Simulation summary

NbCo2Ga (I4/mmm) by PBEsol+DMFT -> largest long-lived d-shell local moment in the paramagnetic state 0.578 Bohr magnetons, largest equal-time local magnetic moment of any d shell 1.697 Bohr magnetons, quasiparticle mass enhancement 2.071
Ti2W (I4/mmm) by PBEsol+DMFT -> largest long-lived d-shell local moment in the paramagnetic state 0.205 Bohr magnetons, largest equal-time local magnetic moment of any d shell 1.630 Bohr magnetons, quasiparticle mass enhancement 1.157
CuPtF6 (R-3), +2% uniaxial strain along [0001] by PBEsol+DMFT -> largest long-lived d-shell local moment in the paramagnetic state 0.951 Bohr magnetons, largest equal-time local magnetic moment of any d shell 0.985 Bohr magnetons
Heusler NbRu2Al, +1% uniaxial strain along [111] by PBEsol+DMFT -> largest long-lived d-shell local moment in the paramagnetic state 0.076 Bohr magnetons, largest equal-time local magnetic moment of any d shell 1.651 Bohr magnetons
TiAgAl (P63/mmc) by PBEsol+DMFT -> largest long-lived d-shell local moment in the paramagnetic state 0.440 Bohr magnetons, largest equal-time local magnetic moment of any d shell 1.727 Bohr magnetons, quasiparticle mass enhancement 1.346
stannite-type Cu2CoSnSe4 by PBEsol+DMFT -> largest long-lived d-shell local moment in the paramagnetic state 2.728 Bohr magnetons, largest equal-time local magnetic moment of any d shell 2.804 Bohr magnetons
Sc2NbB6 (P6/mmm) by PBEsol+DMFT -> largest long-lived d-shell local moment in the paramagnetic state 0.089 Bohr magnetons, largest equal-time local magnetic moment of any d shell 1.672 Bohr magnetons, quasiparticle mass enhancement 1.021
CaVZnF6 (P312) by PBEsol+DMFT -> largest long-lived d-shell local moment in the paramagnetic state 2.994 Bohr magnetons, largest equal-time local magnetic moment of any d shell 3.020 Bohr magnetons